Simulation summary

crystal; space group; case; method; result
Zn2SnHfO6; R3, No. 146; -; SevenNet-l3i5 (machine-learned potential); "shear modulus (Hill average) 69.78 GPa; Young's modulus (Hill average) 183.3 GPa; elastic constant C11 282.6 GPa; elastic constant C12 133.5 GPa; elastic constant C13 108.7 GPa; elastic constant C33 222.0 GPa"
PbReF6; R-3m, No. 166; -; DFT (PBEsol); "shear modulus (Hill average) 10.32 GPa; Young's modulus (Hill average) 29.37 GPa; elastic constant C11 72.24 GPa; elastic constant C12 62.19 GPa; elastic constant C13 46.61 GPa; elastic constant C33 132.0 GPa"
Mg2Zn3Se3Te2; R3m; -; SevenNet-0 (machine-learned potential); "shear modulus (Hill average) 18.16 GPa; Young's modulus (Hill average) 48.19 GPa; elastic constant C11 74.13 GPa; elastic constant C12 33.75 GPa; elastic constant C13 29.93 GPa; elastic constant C33 81.78 GPa"
Mn2Rh3Ge; P-3m1, No. 164; -; SevenNet-0 (machine-learned potential); "shear modulus (Hill average) 42.65 GPa; Young's modulus (Hill average) 118.2 GPa; elastic constant C11 267.1 GPa; elastic constant C12 156.7 GPa; elastic constant C13 113.1 GPa; elastic constant C33 262.7 GPa"
InGaAl5As7; R3m, No. 160; fixed InGaAl5P7 cell; DFT (PBEsol); "shear modulus (Hill average) 36.12 GPa; Young's modulus (Hill average) 97.50 GPa; elastic constant C11 165.7 GPa; elastic constant C12 83.76 GPa; elastic constant C13 74.58 GPa"
TiCuNiGa; F-43m, No. 216; -; PET-OMat-S (machine-learned potential); "shear modulus (Hill average) 46.37 GPa; Young's modulus (Hill average) 126.2 GPa; elastic constant C11 173.0 GPa; elastic constant C12 140.0 GPa; elastic constant C44 89.77 GPa; Poisson's ratio (Hill average) 0.361"
ordered Mg0.75Hg0.25S; P-43m, No. 215; -; optB88-vdW; "shear modulus (Hill average) 18.02 GPa; Young's modulus (Hill average) 48.89 GPa; elastic constant C11 69.80 GPa; elastic constant C12 50.08 GPa; elastic constant C44 26.98 GPa"
PtPd6Cd; P4/mmm; -; PET-OMat-S (machine-learned potential); "shear modulus (Hill average) 42.42 GPa; Young's modulus (Hill average) 116.7 GPa; elastic constant C11 184.9 GPa; elastic constant C12 142.4 GPa; elastic constant C13 140.1 GPa; elastic constant C33 188.2 GPa"
Al3Se2S; P3m1, No. 156; fixed Ga3Se2S cell; PET-OMat-S+D3(BJ) (machine-learned potential); "shear modulus (Hill average) 22.40 GPa; Young's modulus (Hill average) 54.98 GPa; elastic constant C11 96.95 GPa; elastic constant C12 22.69 GPa; elastic constant C13 11.41 GPa; elastic constant C33 43.46 GPa"
CoNi2; C2/m; -; MEAM (force field); "shear modulus (Hill average) 90.22 GPa; Young's modulus (Hill average) 235.0 GPa; Poisson's ratio (Hill average) 0.302; longitudinal speed of sound in a polycrystal 5.990 km/s; transverse speed of sound in a polycrystal 3.188 km/s; elastic Debye temperature 476.9 K"
In2Ga2PSb3; P-4m2, No. 115; -; PET-OMat-S (machine-learned potential); "shear modulus (Hill average) 25.33 GPa; Young's modulus (Hill average) 63.96 GPa; elastic constant C11 85.22 GPa; elastic constant C12 17.29 GPa; elastic constant C13 33.10 GPa; elastic constant C33 66.98 GPa"
MoCo2Pt; P4/mmm, No. 123; -; SevenNet-0 (machine-learned potential); "shear modulus (Hill average) 60.48 GPa; Young's modulus (Hill average) 167.1 GPa; elastic constant C11 301.2 GPa; elastic constant C12 221.1 GPa; elastic constant C13 191.5 GPa; elastic constant C33 305.2 GPa"
Mo4IrRhCo2; P4/mmm, No. 123; -; PET-OMat-S (machine-learned potential); "shear modulus (Hill average) 114.4 GPa; Young's modulus (Hill average) 298.7 GPa; elastic constant C11 329.3 GPa; elastic constant C12 235.6 GPa; elastic constant C13 191.8 GPa; elastic constant C33 400.7 GPa"
Hf2FePdP2; P-4m2; -; PET-OMat-S (machine-learned potential); "shear modulus (Hill average) 63.87 GPa; Young's modulus (Hill average) 167.8 GPa; elastic constant C11 250.1 GPa; elastic constant C12 95.18 GPa; elastic constant C13 118.7 GPa; elastic constant C33 189.7 GPa"
GaAlBP3; Cm; on the lattice of GaAlBAs3; PET-OMAD-S (machine-learned potential); "shear modulus (Hill average) 51.68 GPa; Young's modulus (Hill average) 118.2 GPa; Poisson's ratio (Hill average) 0.143; longitudinal speed of sound in a polycrystal 6.588 km/s; transverse speed of sound in a polycrystal 4.251 km/s; elastic Debye temperature 517.0 K"
LiCa5Cd5Sn; Imm2, No. 44; -; MACE-MPA-0 (machine-learned potential); "shear modulus (Hill average) 16.31 GPa; Young's modulus (Hill average) 40.71 GPa; Poisson's ratio (Hill average) 0.248; longitudinal speed of sound in a polycrystal 3.284 km/s; transverse speed of sound in a polycrystal 1.901 km/s; elastic Debye temperature 208.8 K"